Calculated properties

- MgIn2O4 (space group Imma): r2SCAN rms vibrational amplitude of magnesium along a single axis at T = 0 K 0.050 angstrom, rms vibrational amplitude of indium along a single axis at T = 0 K 0.033 angstrom, rms vibrational amplitude of oxygen along a single axis at T = 0 K 0.054 angstrom
- Sr4RhO6 (space group R-3c): r2SCAN rms vibrational amplitude of strontium along a single axis at T = 298 K 0.080 angstrom, rms vibrational amplitude of rhodium along a single axis at T = 298 K 0.059 angstrom, rms vibrational amplitude of oxygen along a single axis at T = 298 K 0.085 angstrom
- AlCdCuS3 (space group Cm): r2SCAN % change in a per 1% change in cell volume 0.33, Δb/b (%) per 1% ΔV/V 0.35, percent expansion of the c axis for 1% volume expansion 0.33
- La2W3O12 (space group C2/c): r2SCAN avg. on-site spring constant k of La 175 N/m, avg. on-site spring constant k of W 943 N/m, avg. on-site spring constant k of O 261 N/m